We ran r²SCAN on polar orthorhombic (Pca21) Hf0.5Zr0.5O2 with La on 3.12% of the cation sites and H on 1.56% of the anion sites (stress-free, one quasi-random Zr16Hf15LaO63H cell) (remark: not checked against measurements) and found that its BH is 206 GPa and its G_VRH is 107 GPa.
When polar orthorhombic (Pca21) HfO2 with Sr on 3.12% of the cation sites and Mo on 3.12% of the cation sites (stress-free, one quasi-random Hf30SrMoO64 cell) is calculated with PBEsol (remark: not checked against measurements), the BH is 200 GPa and the G_VRH is 104 GPa.
When the polar Pca2₁ phase of HfO₂ with 6.25 cat.% Mg and 12.5 cat.% Nb (zero stress, one Hf₂₆Nb₄Mg₂O₆₄ special quasirandom structure (SQS)) is calculated with r²SCAN (remark: not checked against measurements), the BH is 194 GPa and the G_VRH is 107 GPa.
When monoclinic (P21/c) HfO2 with Y on 12.5% of the cation sites and Mo on 6.25% of the cation sites (stress-free, one quasi-random Hf26Y4Mo2O64 cell) is calculated with r2SCAN+rVV10 (remark: not checked against measurements), the BH is 163 GPa and the G_VRH is 93 GPa.
We ran LDA on Al,Cl-codoped polar orthorhombic ZrO₂ (Pca2₁) with Al on 3.12% of cation sites and Cl on 1.56% of anion sites (zero stress, one Zr₃₁AlO₆₃Cl special quasirandom structure (SQS)) (remark: not checked against measurements) and found that its BH is 213 GPa and its G_VRH is 105 GPa.
We ran r2SCAN+rVV10 on tetragonal ZrO₂:Y,W (P42/nmc, 6.25% Y and 3.12% W relative to all cations) (zero stress, one Zr₂₉Y₂WO₆₄ special quasirandom structure (SQS)) (remark: not checked against measurements) and found that its BH is 185 GPa and its G_VRH is 66 GPa.
When Pca2₁ Hf₀.₅Zr₀.₅O₂ with 18.8% Tb on cation sites, compensated by vacancies on 4.69% of O sites (zero stress, one Hf₁₃Zr₁₃Tb₆O₆₁ special quasirandom structure (SQS)) is calculated with r2SCAN+rVV10 (remark: not checked against measurements; the polar phase is strongly distorted; a more distorted form of the stress-free polar phase is lower), the BH is 196 GPa and the G_VRH is 80 GPa.
When ZrO₂ in the tetragonal P42/nmc structure with Sc replacing 6.25% of the cations and H replacing 3.12% of the anions (zero stress, one Zr₃₀Sc₂O₆₂H₂ special quasirandom structure (SQS)) is calculated with r2SCAN+rVV10 (remark: not checked against measurements), the BH is 186 GPa and the G_VRH is 74 GPa.
We ran r2SCAN+rVV10 on tetragonal (P42/nmc) Hf0.25Zr0.75O2 with Sr on 6.25% of the cation sites and compensating vacancies on 3.12% of the O sites (stress-free, one quasi-random Zr23Hf7Sr2O62 cell) (remark: not checked against measurements; the tetragonal cell is distorted, and is tetragonal only on average; nearer to cubic than to tetragonal) and found that its BH is 205 GPa and its G_VRH is 88 GPa.
When Y,Cl-codoped polar orthorhombic ZrO₂ (Pca2₁) with Y on 6.25% of cation sites and Cl on 3.12% of anion sites (zero stress, one Zr₃₀Y₂O₆₂Cl₂ special quasirandom structure (SQS)) is calculated with LDA (remark: not checked against measurements), the BH is 205 GPa and the G_VRH is 101 GPa.
When polar orthorhombic (Pca2_1) Hf₀.₅Zr₀.₅O₂, Mg on 3.12% of cation sites, compensating O vacancies on 1.56% of O sites, uncompensated O vacancies on 1.56% of O sites (zero stress, one Zr₁₆Hf₁₅MgO₆₂ special quasirandom structure (SQS)) is calculated with LDA (remark: not checked against measurements), the BH is 222 GPa and the G_VRH is 105 GPa.
We ran r2SCAN+rVV10 on tetragonal (P42/nmc) Hf0.75Zr0.25O2 with Si on 3.12% of the cation sites (stress-free, one quasi-random Hf23Zr8SiO64 cell) (remark: not checked against measurements; the tetragonal cell is distorted, and is tetragonal only on average; the atoms moved further after the cell was relaxed, which leaves some stress) and found that its BH is 196 GPa and its G_VRH is 57 GPa.
When polar orthorhombic (Pca21) HfO2 with Ca on 3.12% of the cation sites and W on 3.12% of the cation sites (stress-free, one quasi-random Hf30CaWO64 cell) is calculated with LDA (remark: not checked against measurements), the BH is 228 GPa and the G_VRH is 115 GPa.
We ran r2SCAN+rVV10 on tetragonal Hf₀.₅Zr₀.₅O₂:Si,Ce (P42/nmc, 3.12% Si and 3.12% Ce relative to all cations) (zero stress, one Hf₁₅Zr₁₅SiCeO₆₄ special quasirandom structure (SQS)) (remark: not checked against measurements; the tetragonal cell is distorted, and is tetragonal only on average) and found that its BH is 204 GPa and its G_VRH is 50 GPa.
We ran PBEsol on polar orthorhombic (Pca21) Hf0.5Zr0.5O2 with La on 6.25% of the cation sites and Cl on 3.12% of the anion sites (stress-free, one quasi-random Hf15Zr15La2O62Cl2 cell) (remark: not checked against measurements) and found that its BH is 190 GPa and its G_VRH is 95 GPa.
When monoclinic Hf₀.₅Zr₀.₅O₂ (P21/c) alloyed with Sr and Ta at 3.12% and 6.25% of the metal sites, respectively (zero stress, one Zr₁₅Hf₁₄Ta₂SrO₆₄ special quasirandom structure (SQS)) is calculated with r2SCAN+rVV10 (remark: not checked against measurements), the BH is 172 GPa and the G_VRH is 96 GPa.
When polar orthorhombic (Pca21) HfO2 with Ba on 6.25% of the cation sites and Ta on 12.5% of the cation sites (stress-free, one quasi-random Hf26Ta4Ba2O64 cell) is calculated with r2SCAN+rVV10 (remark: not checked against measurements), the BH is 195 GPa and the G_VRH is 103 GPa.
When the polar Pca2₁ phase of ZrO₂ with 6.25 cat.% Ge and 6.25 cat.% Ce (zero stress, one Zr₂₈Ge₂Ce₂O₆₄ special quasirandom structure (SQS)) is calculated with HSE06 (remark: not checked against measurements; the polar phase is strongly distorted; uncertain, as one strain is very soft), the BH is 170 GPa and the G_VRH is 56 GPa.
When polar orthorhombic (Pca21) ZrO2 with Y on 3.12% of the cation sites and H on 1.56% of the anion sites (stress-free, one quasi-random Zr31YO63H cell) is calculated with r²SCAN (remark: not checked against measurements), the BH is 203 GPa and the G_VRH is 104 GPa.
We ran LDA on Y,H-codoped polar orthorhombic HfO₂ (Pca2₁) with Y on 6.25% of cation sites and H on 3.12% of anion sites (zero stress, one Hf₃₀Y₂O₆₂H₂ special quasirandom structure (SQS)) (remark: not checked against measurements) and found that its BH is 230 GPa and its G_VRH is 113 GPa.
When tetragonal (P42/nmc) ZrO2 with V on 6.25% of the cation sites and N on 3.12% of the anion sites (stress-free, one quasi-random Zr30V2O62N2 cell) is calculated with r2SCAN+rVV10 (remark: not checked against measurements), the BH is 196 GPa and the G_VRH is 59 GPa.
When monoclinic (P21/c) HfO2 with La on 12.5% of the cation sites and compensating vacancies on 3.12% of the O sites, with the dopants filling adjacent cation planes in turn, normal to the polar phase's b axis (stress-free, Hf28La4O62 cell) is calculated with r2SCAN+rVV10 (remark: not checked against measurements), the BH is 187 GPa and the G_VRH is 85 GPa.
When Pca21 HfO₂ with S replacing 1.56% of the anions (Hf₃₂O₆₃S supercell, cell shape and volume relaxed to zero stress) is calculated with r²SCAN (remark: not checked against measurements), the BH is 216 GPa and the G_VRH is 114 GPa.
When polar orthorhombic (Pca21) HfO2 with Sr on 3.12% of the cation sites and W on 3.12% of the cation sites (stress-free, one quasi-random Hf30SrWO64 cell) is calculated with r2SCAN+rVV10 (remark: not checked against measurements), the BH is 211 GPa and the G_VRH is 113 GPa.